Calculated properties

1. InAlAsSb in Pmc21: PBEsol K_0 55 GPa
2. C₁₀H₈BrNO₂S in P1̄: SevenNet-0+D3(BJ) (machine-learned potential) (remark: doubtful: it relaxed to a cell whose proportions differ from the given one's by over 8%) K_0 9 GPa
3. Ba₂Mo₂CO₅ in P4/mmm: MACE-MPA-0 (machine-learned potential) K_0 132 GPa
4. Mg₂Pt₉Au in P4/mmm: PET-OMat-S (machine-learned potential) K_0 189 GPa
5. BiInSb₂Te₆ in C2, C2 ordered phase, 58% dissimilar pairs: PET-OMAD-S (machine-learned potential) K_0 47 GPa
6. ScAgCu₄ in F4̄3m: PBEsol K_0 137 GPa
7. VSi in P2₁3: PBEsol K_0 192 GPa
8. Ru₂AgSn₄ in R3̄m: PET-MAD-S 1.6 (machine-learned potential) K_0 96 GPa
9. pyrite-type iridium(IV) selenide: PET-MAD-S 1.6 (machine-learned potential) K_0 121 GPa
10. LaLuP₂ in R3̄m: MACE-MPA-0 (machine-learned potential) K_0 84 GPa
11. Ca₄NiO₆ in R3̄c: PBEsol K_0 122 GPa
12. Fe₈GaGe₂ in Immm: PET-OMat-S (machine-learned potential) (remark: doubtful: it relaxed to a cell whose proportions differ from the given one's by over 8%) K_0 119 GPa
13. ordered Zr₀.₇₅Ti₀.₂₅As in P3m1: r2SCAN K_0 125 GPa
14. Sc₂MnCuSi₄ in Amm2: SevenNet-l3i5 (machine-learned potential) K_0 103 GPa
15. K₄ThSe₄ in C2/m: PBEsol K_0 19 GPa
16. Mn₂Ni₅Co in P3m1: MEAM (force field) K_0 176 GPa
17. Cd3N in P-6m2: PBEsol K_0 72 GPa
18. Y₆Cu₂ZnAg₃ in I4mm: SevenNet-l3i5 (machine-learned potential) K_0 65 GPa
19. K3NbO4 in I-42m: PBEsol K_0 35 GPa
20. FePtSe4 in P21/c, on the lattice of FeNiSe4: PBEsol K_0 187 GPa
21. gallium oxide bromide in Pmmn: rVV10 K_0 46 GPa
22. Zr₃C₂ in P4/mbm: MACE-MPA-0 (machine-learned potential) K_0 162 GPa
23. Cs₂AuBi in Cmcm: PBEsol K_0 13 GPa
24. YAg₅ in C2/m: PBEsol (remark: doubtful: it relaxed to a cell whose proportions differ from the given one's by over 8%) K_0 97 GPa
25. TiOsFeAl in F4̄3m: PET-OMat-S (machine-learned potential) K_0 201 GPa
26. RuCu₃Al₄ in P4/mmm: PBEsol K_0 153 GPa
27. La₂Au₆Al in P3̄m1: PBEsol K_0 107 GPa
28. CBrN in R3m, at the lattice parameters of CIN: LDA K_0 4 GPa
29. Ru4AuGa5 in P4/mmm: PET-MAD-S 1.6 (machine-learned potential) K_0 167 GPa
30. GeGaSbSe in P3m1: r2SCAN+D3(BJ) K_0 28 GPa
31. CrV₂MoN₄ in P3̄m1, P3̄m1 ordered phase, 9% dissimilar pairs: SevenNet-l3i5 (machine-learned potential) K_0 306 GPa
32. NbCo₃Ge₂ in P4/mmm: SevenNet-0 (machine-learned potential) K_0 183 GPa